DFT results

Cu₆SnO₈ in Fm3̄m, No. 225
functional: MACE-MPA-0 (machine-learned potential)
speed of sound (longitudinal, polycrystalline): 5.689 km/s
transverse wave speed cT in a polycrystalline solid: 2.458 km/s
elastic Debye temperature θD: 348.1 K

FeCo2Al3 in I4/mmm, I4/mmm order with 67% unlike pairs
functional: LDA
speed of sound (longitudinal, polycrystalline): 7.804 km/s
transverse wave speed cT in a polycrystalline solid: 4.623 km/s
elastic Debye temperature θD: 686.5 K

LaHg₂Zn in Fm3̄m, No. 225
functional: PET-MAD-S 1.6 (machine-learned potential)
speed of sound (longitudinal, polycrystalline): 2.632 km/s
transverse wave speed cT in a polycrystalline solid: 0.660 km/s
elastic Debye temperature θD: 78.30 K

mercury telluride (HgTe) in F4̄3m, No. 216
functional: Stillinger-Weber (force field)
speed of sound (longitudinal, polycrystalline): 2.759 km/s
transverse wave speed cT in a polycrystalline solid: 1.336 km/s
elastic Debye temperature θD: 138.3 K
measured: longitudinal speed of sound = 2.76 km/s (298 K), Debye temperature = 142.8 K (from elastic constants, limit T to 0 K)

HfSTe in F4̄3m, No. 216
functional: PET-OMat-S (machine-learned potential)
speed of sound (longitudinal, polycrystalline): 3.006 km/s
transverse wave speed cT in a polycrystalline solid: 1.642 km/s
elastic Debye temperature θD: 179.1 K

cubic RbCdCl3 in Pm-3m
functional: r2SCAN
speed of sound (longitudinal, polycrystalline): 4.008 km/s
transverse wave speed cT in a polycrystalline solid: 2.114 km/s
elastic Debye temperature θD: 230.6 K

WCo₂ in C2/m, No. 12, same cell size and shape as TaCo₂
functional: PBEsol
speed of sound (longitudinal, polycrystalline): 5.277 km/s
transverse wave speed cT in a polycrystalline solid: 2.730 km/s
elastic Debye temperature θD: 393.5 K

L12-ordered CoPt₃
functional: EAM (force field)
speed of sound (longitudinal, polycrystalline): 4.514 km/s
transverse wave speed cT in a polycrystalline solid: 2.053 km/s
elastic Debye temperature θD: 286.2 K

BaSrScFeO₆ in F4̄3m, No. 216
functional: MACE-MPA-0 (machine-learned potential)
speed of sound (longitudinal, polycrystalline): 6.160 km/s
transverse wave speed cT in a polycrystalline solid: 3.435 km/s
elastic Debye temperature θD: 480.9 K

Pb₇SnS₈ in Fm3̄m, No. 225
functional: PBEsol
speed of sound (longitudinal, polycrystalline): 3.722 km/s
transverse wave speed cT in a polycrystalline solid: 2.086 km/s
elastic Debye temperature θD: 235.3 K

Sr2IrO4 in I4/mmm
functional: r2SCAN
speed of sound (longitudinal, polycrystalline): 5.689 km/s
transverse wave speed cT in a polycrystalline solid: 3.035 km/s
elastic Debye temperature θD: 420.5 K

Ni₆BBi₂ in Fm3̄m, No. 225
functional: PET-OMat-S (machine-learned potential)
speed of sound (longitudinal, polycrystalline): 3.542 km/s
transverse wave speed cT in a polycrystalline solid: 0.668 km/s
elastic Debye temperature θD: 95.98 K